| Formula | System | Functional | Remark | Result |
|---|---|---|---|---|
| (Al, H) co-doped rutile TiO2 (1 Ti-site Al and 1 interstitial H in 8 f.u.) | (110) film commensurately strained to a IrO2 substrate, minimum-energy configuration among those examined, P1, ideal rutile axes ordered a ≤ b, single domain, 0 K, all strains held constant | r2SCAN+rVV10 with PBEsol's Born charges and ε∞ | this method missed its lab check; the cell is polar, so this may be a frozen ferroelectric's response; undoped rutile TiO2 comes out much too soft | lowest principal static dielectric constant 45.2; intermediate principal value of the static permittivity tensor 77.0; highest principal value of the static permittivity tensor 92.7 |
| wurtzite zinc oxide | complex formed by the zinc vacancy and hydrogen in an interstitial position, charge 0, spin 1/2, about C1 symmetry, nucleus: O with 3 Zn at 1.90 to 1.91 Å, 3.46 Å from the atom with the most spin, mean of 2 alike | r2SCAN on HSE06 geometries | - | ¹⁷O quadrupolar coupling constant C_Q 2.71 MHz; integrated spin magnetization in the atom's Voronoi volume 0.046 electrons |
| CH2C(OH)CHCO on Pt(111) | - | RPBE//rev-vdW-DF2 | the same calculation in rev-vdW-DF2 missed its lab check | adsorption energy ΔE_ads (exothermic negative) -1.42 eV; formation energy referenced to gas-phase CH4, H2O and H2 6.09 eV |
| TiN(001)/a-HfO2/TiN(001) stack with 5.2 extra O atoms per nm² | added Ti atom (bonded to 6 O at 1.80 to 2.42 Å; 2.6 Å into the amorphous HfO2 from the electrode's outer plane) at Ti on Hf's site (2.6 Å into the amorphous HfO2 from the electrode's outer plane) in a stack | DFT (r2SCAN) | one small model of the interface; the stack has a lower, rebuilt form | Ti Bader charge (ground state) 2.32 e; electron gain Δn at the core-hole site (bands within ~1 eV of E_F) 1.01 |